Computed values

crystal & space group & case & measured & theory & remark & result \\
\hline
baddeleyite-type HfO$_{2}$ & - & As replacing O (As$_\text{O}$) (3-fold site), sublattice concentration 1/16 & undoped HfO2 (monoclinic, P21/c): band gap = 5.7 eV & HSE06 hybrid DFT & - & calculated largest gap near E$_{F}$ 1.703 eV; calculated HOMO-LUMO gap 1.703 eV; net μ$_{spin}$ per cell 1 Bohr magnetons; largest local spin magnetic moment μ$_{spin}$ 0.422 Bohr magnetons \\
CaInBr$_{3}$ & Cmcm & (110) face, 8.0 Å slab & - & HLE17 & - & calculated direct gap E$_{g}$,dir 3.899 eV \\
pyrite-type PdN$_{2}$ & - & Al replacing Pd (Al$_\text{Pd}$), sublattice concentration 1/16 & - & r2SCAN+D3(BJ) & doubtful & substitutional energy -1.80 eV \\
PdAuAg$_{4}$ & C2/m & (100) face, 17.0 Å slab & - & DFT (PBEsol) & - & density of states within about 0.2 eV of the Fermi energy 0.280 states/eV per atom \\